formula, symmetry, case, functional, formation energy [eV]
Al2Cd15Ca2Si6O32, #2, "Vac_Cd[0], Cd-rich", r²SCAN, 2.85
Al4Fe3Mn, #123, "Vac_Fe[0], Fe-rich", r²SCAN, 1.37
Mg3AsN, Pnma, "neutral N vacancy, N-rich", r²SCAN, 4.33
PtCaSi, #198, "Vac_Ca[0], Ca-rich", r²SCAN, 3.42
ScLiSe2, #166, "Vac_Se[0], Se-rich", r²SCAN, 4.18
Sc4InN3, P63/mmc, "neutral N vacancy, N-rich", r²SCAN, 4.75
Mn2Pt5Cu, Cmmm, "neutral Mn vacancy, Mn-rich", r²SCAN, 2.91
AlZnMgAgTe4, #7, "Vac_Te[0], Te-rich", r2SCAN+rVV10, 2.92
ThAl8CdCu6O24, #200, "Vac_O[0], O-rich", r²SCAN, 2.58
ZrSc3N4, #221, "Vac_N[0], N-rich", r²SCAN, 4.21
Mn8AlSi7N16, I-4, "neutral N vacancy, N-rich", r²SCAN, 2.81
VPaO5, #57, "Va_O[0], O-rich", GGA-PBEsol, 1.92
Be2Pt3Y, #191, "Vac_Pt[0], Pt-rich", r²SCAN, 3.08
WNa6N4, #137, "Vac_N[0], N-rich", r²SCAN, 2.63
Ta4Cd3HgO14, #53, "Vac_O[0], O-rich", HSE, 2.27
Zn2CaN2, #164, "Vac_N[0], N-rich", r²SCAN, 2.25
GaRbH3, #14, "Vac_Ga[0], Ga-rich", r²SCAN, 1.81
AgLaSe, #62, "Vac_Ag[0], Ag-rich", r²SCAN, 0.83
Zr8O3N2, #12, "Vac_N[0], N-rich", r²SCAN, 3.72
Re5NbN3, #186, "Vac_N[0], N-rich", r²SCAN, 0.32
Pd3Se, #63, "Vac_Se[0], Se-rich", r²SCAN, 2.78
Ba2LuNbO6, Fm-3m, "neutral O vacancy, O-rich", r²SCAN, 6.79
ZnCd2Te2Se, #36, "Vac_Cd[0], Cd-rich", r2SCAN+rVV10, 2.88
PtRe, #166, "Vac_Re[0], Re-rich", r²SCAN, 1.79
Th2PtN2, #164, "Vac_N[0], N-rich", r2SCAN+D4, 2.03
Zn2CaAs2, #164, "Vac_Ca[0], Ca-rich", r2SCAN+rVV10, 3.78
GaPt2GeSe8, #12, "Vac_Se[0], Se-rich", r2SCAN+D4, 0.79
MgLaBaAsO6, #216, "Vac_O[0], O-rich", r²SCAN, 4.42
Ba6Ta5O18, R-3m, "neutral O vacancy, O-rich", r²SCAN, 6.30
CaHfN2, R-3m, "neutral N vacancy, N-rich", r²SCAN, 3.62
Li2NiO3, C2/m, "neutral O vacancy, O-rich", r2SCAN+U, 1.71
BiRuO4, P21/c, "neutral Bi vacancy, Bi-rich", r²SCAN, 5.28